Simulation summary

OFR2 run on Ti3Ga2O [P4132], Pb substituting for Ga, 1 in 8 (remark: doubtful: it includes the strain energy of another functional's geometry) finished: substitution energy = 2.13 eV
PET-OMAD-S (machine-learned potential) run on Y8ZnAl2 [P-1], Lu substituting for Y (next to 2 Al, 10 Y and 1 Zn), 1 in 24 finished: substitution energy = 0.31 eV
DFT (LDA) run on Hg4SSe3 [Pmm2], As_Se (site 1 of 2), 1 in every 12 substituted finished: substitution energy = 1.01 eV
DFT-PBEsol run on Al3As8Ga2In3 [Cm], B_Al (site 1 of 3), 1 in every 9 substituted finished: substitution energy = 1.73 eV
DFT-HSE06 run on zinc-blende CdS [F-43m], Sb_Cd, 1 in every 16 substituted (remark: doubtful: it includes the strain energy of another functional's geometry) finished: substitution energy = 3.54 eV
PET-OMat-S (machine-learned potential) run on AuCa3Pd8 [R3m], Zn_Au, 1 in every 4 substituted finished: substitution energy = -0.19 eV
MACE-MPA-0 (machine-learned potential) run on Al7InN8 [Pm], P_N (site 2 of 8), 1 in every 16 substituted finished: substitution energy = 2.62 eV
DFT-r2SCAN run on HfIr6Zr [P4/mmm], vanadium atom occupying a Zr lattice site, 1 in every 4 substituted finished: substitution energy = 1.15 eV
PET-OMat-S (machine-learned potential) run on B2GeRh5Sc2 [P4/mbm], Zr_Sc, 1 in every 8 substituted finished: substitution energy = 0.37 eV
DFT-HSE06 run on InSb-IV [Cmcm], Zr substituting for In (site 2 of 2), 1 in 12 (remark: doubtful: it includes the strain energy of another functional's geometry) finished: substitution energy = -0.73 eV
DFT-HSE06 run on Cu3Rh [I4/mmm], Ag_Cu (site 1 of 2), 1 in every 24 substituted finished: substitution energy = 0.49 eV
SevenNet-l3i5 (machine-learned potential) run on AgBC4N4 [P-43m], F substituting for C, 1 in 12 finished: substitution energy = 1.91 eV